Simulation summary

Formula	Space group	System	Functional	Remark	Result
reaction CH2NH* → CH2* + NH* on Mo/Si-terminated tetragonal MoSi2(110)	-	-	rev-vdW-DF2	-	C-N bond length in the transition state (breaking bond) 2.21 Å; absolute value of the transition-state imaginary frequency, frozen slab 352 1/cm; Bader charge on the adsorbate in the transition state (net) -1.44 e; ZPVE correction to the forward barrier height -0.11 eV
2H-WSe2	-	H at an interstitial site paired with H at an interstitial site (H_i–H_i), 2H polytype, at the measured lattice, charge 0, atom: W with 6 Se at 2.50 to 2.53 Å, 4.9 Å from the defect	HSE06 ΔSCF on r2SCAN geometries	such values missed their lab check, which had only other elements	change in tungsten 4f binding energy from its perfect-crystal value -0.03 eV
BI3/Mo(110) adsorption system	-	-	detailed balance with unit sticking on r2SCAN+rVV10//rev-vdW-DF2	the same calculation in rev-vdW-DF2 missed its lab check on binding energies; some starts fell apart, so it may be short-lived	desorption rate constant at 200 °C, log10(k/s⁻¹) -0.8; desorption rate constant at 300 °C, log10(k/s⁻¹) 2.2; desorption rate constant at 400 °C, log10(k/s⁻¹) 4.2
low-density amorphous InGaZnO4 (5.53 g/cm³)	-	Zn atom (bonded to 5 O; to 6 O without the defect; 2.47 Å from the defect) at an O vacancy (charge +2; the missing O was bonded to 1 In, 1 Ga and 2 Zn; nearest metals Ga at 2.4 Å, In at 2.5 Å, Zn at 2.5 Å, Zn at 2.8 Å and Ga at 3.2 Å)	HSE06 on r2SCAN geometries	such values missed their lab check; a learned potential made the glass	⁶⁷Zn quadrupolar coupling constant C_Q -39.0 MHz
a-SiCN:H with 39 at.% H (modeled as Si36N22C28H54)	-	reaction Si-H + H2 → Si-H + H2 of one molecule with one Si-H bond, single site chosen for low product energy, bond length: 1.46 Å, attacked Si coordination: 1 H + 3 N, leaving H coordination: 1 Si	r2SCAN on r2SCAN+rVV10 geometries	not checked against measurements; the glass is a bond-switching model	energy of the pre-reaction complex relative to the gas-phase molecule and the bare glass 0.07 eV
intermediate minimum on the potential energy surface for the gas-phase ligand exchange ZrCl4 + AlI3 → ZrCl3I + AlClI2	-	total spin 0, having both the existing and the new bonds	PW6B95-D3(BJ)//ωB97X-D3(BJ)	not checked against measurements	ΔH_298 with respect to the isolated reactants -77.7 kJ/mol
Cu2O(100) with 5.6 bridging OH per 100 Å² (model for the native oxide on copper)	-	reaction Ru(EtCp)(NC4H4) → Ru(NC4H4)* + EtCp* (Ru(EtCp)(NC4H4) = (ethylcyclopentadienyl)(pyrrolyl)ruthenium), 1.43 nm² surface unit cell, gas-phase pressure of 10 Pa	transition-state theory on rev-vdW-DF2//r2SCAN+rVV10	this method missed its lab check on sticking probabilities; with estimated vibrations	log10(k/s⁻¹) from the adsorbed state at 250 °C -20.8
Ru	P63/mmc	in tension along [0001], other stresses relaxed	DFT (r2SCAN)	past the first instability in r2SCAN	lateral strain ε_lat parallel to [2-1-10] at 22.5% axial extension -3.7 %
substitutional N at the O site in a-InGaZnO with In:Ga:Zn = 3:1:2	-	O site, original bond lengths Ga–O 1.88 Å, Zn–O 1.98 Å, In–O 2.11 and 2.27 Å	hybrid DFT (HSE06)	a learned potential made the glass; not checked against measurements, and a related check on crystals missed; the RPA puts such levels lower in energy; one site in one model; may include the glass's own relaxation	(+/−) charge transition level below the CBM 0.91 eV
isolated W atom on suspended single-layer h-BN containing a hexavacancy (one hexagonal ring removed)	-	-	r2SCAN+rVV10	not checked against measurements; the atom falls into the opening, which then holds it; leaving the opening costs more	trans-sheet penetration energy barrier measured from the as-landed position 0.00 eV
ferroelectric LiTaO3	-	Ru substitutional on Li (Ru_Li)	DFT (r2SCAN)	the spin is unsure	number of unpaired electrons in the -1 charge state 0.0; local magnetic moment on the Ru atom in charge state +5, within its PAW sphere 1.41 μB; local magnetic moment on the Ru atom in charge state +4, within its PAW sphere 2.08 μB; local magnetic moment on the Ru atom in charge state +3, within its PAW sphere 1.57 μB; local magnetic moment on the Ru atom in charge state +2, within its PAW sphere 0.86 μB
CuAl2	#140	Au substitutional on Cu (Au_Cu), rich limits from the elemental reference phases or the onset of spontaneous vacancy formation, neglecting secondary compound phases	PBEsol on r2SCAN geometries	not checked against measurements	Au impurity formation energy in the Cu-rich limit, referenced to bulk Au -0.15 eV; Au impurity formation energy in the Al-rich limit, referenced to bulk Au -0.67 eV